DFT results

alpha-quartz SiO2 (space group P3221), chromium-on-silicon substitution, charge -2, spin 2, about C2 symmetry, nucleus: O with 2 Si at 1.60 to 1.63 Å, 3.47 Å from the atom with the most spin, mean of 2 alike
functional: r2SCAN on HSE06 geometries
remark: in a test radical the isotropic part was over 25% off the all-electron value
isotropic ¹⁷O hyperfine coupling a: -0.30 MHz
axial ¹⁷O hyperfine coupling b (A∥ = a + 2b): -0.26 MHz